Computed values

According to HSE06, an added F atom (bonded to 1 Si at 1.61 Å; 1.0 Å into the amorphous SiO2 from the Si0.5Ge0.5/SiO2 interface at the channel's upper face) at a Si dangling bond (backed by two Si and one Ge) with added F (charge 0; 0.2 Å into the amorphous SiO2 from the Si0.5Ge0.5/SiO2 interface at the channel's upper face) in a stack of HfO2/SiO2 dielectric stack on the (001) surface of Si0.5Ge0.5 constrained in plane to the Si lattice constant (remark: one small model of the interface; the alloy is an ordered stand-in) has an IAO-derived net atomic charge q(F) in the ground state of -0.54 e. At the HSE06 level, an added F atom (bonded to 2 Al at 1.90 to 2.10 Å and 1 Ga at 1.98 Å; 0.8 Å into the amorphous Al2O3 from the interface at the Ga face (0001) of Al0.25Ga0.75N) at an O vacancy with added F (charge +1; 0.8 Å into the amorphous Al2O3 from the interface at the Ga face (0001) of Al0.25Ga0.75N) in a stack of Al2O3/Al0.25Ga0.75N(0001) (remark: one small model of the interface; the glass has partly ordered) shows an IAO-derived net atomic charge q(F) in the ground state of -0.44 e. According to HSE06, an added F atom (bonded to 2 Hf at 2.13 to 2.19 Å with an angle of 102°; 0.9 Å into the amorphous HfO2 from the interface) at an O vacancy with added 2 F (charge 0; 0.3 Å into the amorphous HfO2 from the interface) in a stack of amorphous HfO2 on amorphous InGa3Zn2O8 (remark: one small model of the interface) has an IAO-derived net atomic charge q(F) in the ground state of -0.51 e.